First-principles data

## farringtonite Mg$_3$(PO$_4$)$_2$ in P2$_1$/c, #14, r2SCAN-optimized structure
RPA results
cohesive energy: 5.22 eV per atom

## SrMgF$_4$ in P2$_1$, #4, r2SCAN-optimized structure
PBE0 results
computed band gap: 9.9 eV